Compound & System & Functional & Remark & Result \\
\hline
wurtzite-phase Al$_{0.67}$Sc$_{0.33}$N (0001) layer between two grounded Ti-terminated TiN (111) contacts & 8 cation planes thick, ordered alloy with zigzag chains of the rarer cation, rock-salt TiN strained to fit the film, abrupt single-domain model, polarized from bottom to top, with one N vacancy in the layer of cation plane 3 from the bottom, one per 55 Å², neutral cell & RPBE on r²SCAN+rVV10 geometries & not checked against measurements; the electrode is strained by up to 5.6% & uncorrected E$_{vac}$ relative to N$_2$ at 0 K 3.77 eV \\
wurtzite Al$_{0.67}$Sc$_{0.33}$N(0001) film sandwiched between two Pt(111) electrodes under short-circuit boundary conditions & 8 cation planes thick, ordered alloy with zigzag chains of the rarer cation, fcc Pt strained to fit the film, abrupt single-domain model, polarized from bottom to top, with one N vacancy in the layer of cation plane 3 from the bottom, one per 55 Å², neutral cell & r²SCAN+rVV10 & not checked against measurements & uncorrected E$_{vac}$ relative to N$_2$ at 0 K 3.95 eV; electrons transferred from defect to bottom-electrode atoms (Bader) 0.22; ΔN$_e$ (Bader, defect to top electrode's own atoms) 0.09 \\
a shorted capacitor of wurtzite AlN (0001) between O-ended RuO2(101) electrodes & 8 cation planes thick, rutile RuO2 strained to fit the film, single domain, polarized from bottom to top, with one N vacancy in the outermost layer at the top interface, one per 50 Å², neutral cell & RPBE on r²SCAN+rVV10 geometries & not checked against measurements; an electrode reconstructed & uncorrected E$_{vac}$ relative to N$_2$ at 0 K 3.27 eV \\
a shorted capacitor of polar (Pca21) ZrO2 (111) between Ru(0001) electrodes & 6 cation planes thick, hcp Ru strained to fit the film, abrupt single-domain model, polarization counted from cubic fluorite, polarized from bottom to top, with one O vacancy just above cation plane 4 from the bottom (by its place in the cubic fluorite), on a site that is threefold in the bulk, one per 46 Å², neutral cell & r²SCAN+rVV10 & not checked against measurements; an energy is sensitive to spin & uncorrected E$_{vac}$ relative to O$_2$ at 0 K 6.46 eV \\
wurtzite-phase Al$_{0.67}$Sc$_{0.33}$N (0001) layer between two grounded Si-terminated NiSi$_2$ (111) contacts & 8 cation planes thick, ordered alloy with zigzag chains of the rarer cation, fluorite-type NiSi2 strained to fit the film, abrupt single-domain model, polarized from bottom to top, with one N vacancy in the outermost layer at the top interface, one per 83 Å², neutral cell & r²SCAN+rVV10 & not checked against measurements; includes a slide or shear of the stack & uncorrected E$_{vac}$ relative to N$_2$ at 0 K 3.73 eV \\
a shorted capacitor of polar (Pca21) Hf0.5Zr0.5O2 (111) between Ir(111) electrodes & 6 cation planes thick, ordered alloy, fcc Ir strained to fit the film, abrupt single-domain model, polarization counted from cubic fluorite, polarized from bottom to top, with one O vacancy just under cation plane 6 from the bottom (by its place in the cubic fluorite), on a site that is threefold in the bulk, one per 45 Å², neutral cell & RPBE on r²SCAN+rVV10 geometries & not checked against measurements; the vacancy moved to another sort of site, and these values are for that one & uncorrected E$_{vac}$ relative to O$_2$ at 0 K 2.72 eV \\
wurtzite AlN(0001) film sandwiched between two W(110) electrodes under short-circuit boundary conditions & 8 cation planes thick, bcc W strained to fit the film, abrupt single-domain model, polarized from bottom to top, with one N vacancy in the outermost layer at the bottom interface, one per 42 Å², neutral cell & RPBE on r²SCAN+rVV10 geometries & not checked against measurements & uncorrected E$_{vac}$ relative to N$_2$ at 0 K 2.32 eV \\
wurtzite-phase AlN (0001) layer between two grounded O-terminated IrO$_2$ (101) contacts & 8 cation planes thick, rutile IrO2 strained to fit the film, single domain, polarized from bottom to top, with one N vacancy in the outermost layer at the bottom interface, one per 50 Å², neutral cell & RPBE on r²SCAN+rVV10 geometries & not checked against measurements; an electrode reconstructed & uncorrected E$_{vac}$ relative to N$_2$ at 0 K -0.41 eV \\
a shorted capacitor of polar (Pca21) Hf0.5Zr0.5O2 (111) between Pt(111) electrodes & 6 cation planes thick, ordered alloy, fcc Pt strained to fit the film, abrupt single-domain model, polarization counted from cubic fluorite, polarized from bottom to top, with one O vacancy just under cation plane 2 from the bottom (by its place in the cubic fluorite), on a site that is fourfold in the bulk, one per 45 Å², neutral cell & LDA on r²SCAN+rVV10 geometries & not checked against measurements; an electrode reconstructed; includes a local reversal of the film's polarization & uncorrected E$_{vac}$ relative to O$_2$ at 0 K 3.86 eV \\